At the r²SCAN level, Bi on the Re site (Bi_Re) in BaReO₃ (#221) (with 25% bismuth) (remark: doubtful) shows a density of states within about 0.4 eV of the Fermi level of 0.460 states/eV per atom. According to r²SCAN, Bi substituting for Zr (site 1 of 2) in HfZr3N4 (Pmmm) (16.7% Bi) has a density of states within about 0.4 eV of the Fermi level of 0.297 states/eV per atom. At the PBEsol+D3(BJ) level, Ge on the As site (Ge_As) (site 3 of 8) in As₄P (#8) (1 out of 24) shows a density of states within about 0.4 eV of the Fermi level of 0.167 states/eV per atom. At the LDA+U level, a neutral Hf monovacancy (V_Hf) in HfTiTe₄ (#164) (24 atoms per supercell) shows a density of states within about 0.4 eV of the Fermi level of 0.536 states/eV per atom. At the rVV10 level, Al5GaAs3I3 (Cm) shows a density of states within about 0.4 eV of the Fermi level of 0.210 states/eV per atom. According to PBEsol, InAuSb₂ (#156) has a density of states within about 0.4 eV of the Fermi level of 0.543 states/eV per atom. At the LDA level, Si on the Ge site (Si_Ge) in MgY₂Ge₂ (#127) (with 12.5% silicon) shows a density of states within about 0.4 eV of the Fermi level of 0.334 states/eV per atom. At the LDA level, Bi on the Si site (Bi_Si) in CoNi₃Si₈ (#221) (1 out of 16) shows a density of states within about 0.4 eV of the Fermi level of 0.289 states/eV per atom. At the r2SCAN+D3(BJ) level, WHfS₂Se₂ (#6) shows a density of states within about 0.4 eV of the Fermi level of 0.478 states/eV per atom. According to PBEsol, Pd substituting for Ru in TaRuCo2 (P4/mmm) (1 in 8) has a density of states within about 0.4 eV of the Fermi level of 1.035 states/eV per atom. According to PBE, a neutral C interstitial in Fe3CoB4 (Amm2) (24-atom cell) has a density of states within about 0.4 eV of the Fermi level of 0.574 states/eV per atom, a spin polarisation near the Fermi level of -16.51 %, a net spin moment of the cell of 5.075 μB and a largest spin moment on one atom of 1.010 μB. At the LDA level, a two-dimensional structure of Ta₃Te₂S₄ shows a density of states within about 0.4 eV of the Fermi level of 0.477 states/eV per atom. At the PBEsol level, the PtNiSi₂(100) surface (#31) (3.5 Å thick film) (remark: doubtful) shows a density of states within about 0.4 eV of the Fermi level of 0.620 states/eV per atom. According to PBEsol, LaB4C2 (Amm2) (remark: doubtful) has a density of states within about 0.4 eV of the Fermi level of 0.197 states/eV per atom. According to BLYP, Pb₄FeRuTa₂O₁₂ (#139) has a density of states within about 0.4 eV of the Fermi level of 0.181 states/eV per atom, a spin polarisation near the Fermi level of -69.54 % and a largest spin moment on one atom of 3.750 μB. At the SCAN level, Ir3Ni2PtCu3 (P31m) shows a density of states within about 0.4 eV of the Fermi level of 0.730 states/eV per atom, a spin polarisation near the Fermi level of -3.01 %, a largest spin moment on one atom of 0.936 μB and an energy of mixing from IrNiCu and IrPtCu in the P3m1 structure of -36.40 meV/atom. At the PBEsol level, Nb on the Ti site (Nb_Ti) (14-fold site) in Ti₂GeSi₃ (#13) (with 8.33% niobium) shows a density of states within about 0.4 eV of the Fermi level of 0.336 states/eV per atom. According to LDA, Cu substituting for Fe in Zr2Fe (I4/mcm) (1 in 8) has a density of states within about 0.4 eV of the Fermi level of 1.092 states/eV per atom. At the LDA level, neutral Sb on the Cu site (Sb_Cu) (site 1 of 2) in famatinite-type Cu₃SbSe₄ (32 atoms per supercell) shows a density of states within about 0.4 eV of the Fermi level of 0.403 states/eV per atom. According to r2SCAN+rVV10, NbMo3S3Se5 (Pm) (remark: doubtful) has a density of states within about 0.4 eV of the Fermi level of 0.246 states/eV per atom. At the rev-vdW-DF2 level, NiCuAl (P3m1) shows a density of states within about 0.4 eV of the Fermi level of 0.571 states/eV per atom. According to PBE, Hf3TaSe7Te (P3m1) has a density of states within about 0.4 eV of the Fermi level of 0.287 states/eV per atom. According to r²SCAN, Sn on the Si site (Sn_Si) (site 4 of 4) in Ti₃MoSi₄ (#6) (with 25% tin) has a density of states within about 0.4 eV of the Fermi level of 0.592 states/eV per atom. At the SCAN level, a neutral Si monovacancy (V_Si) in Co₃NiSi₈ (#221) (24 atoms per supercell) shows a density of states within about 0.4 eV of the Fermi level of 0.350 states/eV per atom.